MgPd2In in Fm-3m; GGA-PBEsol (remark: without LO-TO splitting); highest-frequency Γ mode without LO–TO splitting: 260 cm-1
Ca2TiSnO6 in P4/mmm, No. 123; MACE-MPA-0 (machine-learned potential); volume: 13 Å³ per atom
Sn7ZnO8 in Pmm2, -1.5% biaxial strain in the (001) plane, other dimensions held; HSE06@PBE; calculated band gap: 1.0 eV
Al4SbPAs2 in Pm, No. 6, biaxial ε∥ = -1%, (001) plane; GFN1-xTB (tight binding) (remark: without LO-TO splitting); highest-frequency Γ mode without LO–TO splitting: 423 cm-1